{"compound": "MnCoTe2", "space_group": "Pmma", "system": "-1% biaxial strain in the (001) plane", "method": "PBEsol", "first-shell Te bond distance (max.) [Å]": 2.688, "strain along the (001) plane normal [%]": 0.538}
{"compound": "Hf2MoN4Zr", "space_group": "P3m1, No. 156", "system": "uniaxially strained by +0.8% along [11-20]", "method": "PBEsol", "volume per atom [Å³ per atom]": 11.4}
{"compound": "silver (Ag)", "space_group": "R-3m, No. 166", "method": "PBEsol", "DOS within ~0.2 eV of EF [states/eV per atom]": 0.277, "mean Fermi speed [10⁵ m/s]": 12.93}
{"compound": "BFe3Li2", "space_group": "P4_332, No. 212", "method": "PBE", "unit-cell edge length a [Å]": 6.410}
{"compound": "Ag2AlCu2", "space_group": "R3m, No. 160", "method": "PET-MAD-S 1.6 (machine-learned potential)", "volume per atom [Å³ per atom]": 14.7}
{"compound": "CoMnPdPt", "space_group": "Pmmm, No. 47", "system": "uniaxially strained by -0.8% along [010]", "method": "PBE", "first-shell Co bond distance (max.) [Å]": 2.718, "⟨ε⊥⟩ [%]": 0.296}
{"compound": "Al3Ru2W3", "space_group": "Pmm2, No. 25", "system": "using the Ti3Ru2Al3 cell parameters", "method": "PBE", "⟨dNN⟩ [Å]": 2.665, "W-site bond length averaged over the 14 nearest neighbours [Å]": 2.878}
{"compound": "Cl4CuMg", "system": "freestanding sheet", "method": "PBE", "net magnetic moment μ [μB per atom]": 0.17}